First-principles data

hybrid DFT (HSE06) run on Na2YbP2O7 in P-1 finished: theoretical bandgap = 2.00 eV
DFT (r2SCAN) run on SnAg4La5 in P4/mmm finished: theoretical bandgap = 0.00 eV
hybrid DFT (HSE06) run on CaZnMn(AsO4)2(OH)·H2O in P1 finished: theoretical bandgap = 3.48 eV
hybrid DFT (HSE06) run on HfKPS5 in C2/m finished: theoretical bandgap = 2.95 eV
r2SCAN+rVV10 run on PuPa2K2Te6 in C2/m finished: theoretical bandgap = 0.00 eV
DFT (r2SCAN) run on Cu2V3 in I4/mmm finished: theoretical bandgap = 0.00 eV
hybrid DFT (HSE06) run on ordered TlIn0.5Al0.5F3 in R-3 finished: theoretical bandgap = 3.61 eV
DFT (r2SCAN) run on AuAgPt2 in R3m finished: theoretical bandgap = 0.00 eV